Formula & Space group & Case & Functional & VBM depth below vacuum [eV] \\
\hline
ordered Zr$_{0.5}$Ti$_{0.5}$O$_{2}$ & Pmn2$_{1}$ & (100) facet, 7.8 Å slab & HSE06 hybrid DFT & 8.4 \\